First-principles data

crystal & case & theory & remark & change in ionisation energy from the bare film (from the bulk band edge, mean of both faces) [eV] \\
\hline
free-standing (011) slab of polar orthorhombic (Pca21) HfO₂ with 8 cation layers & polar axis [001], 37 Å² surface cell with 1 × (N substituted for O on the P+ surface, H⁺ adsorbed on the P− surface) & one-shot HSE06 on r²SCAN+rVV10 orbitals and geometries & not checked against measurements; the bare film is only metastable; sensitive to the arrangement of H & -0.04 \\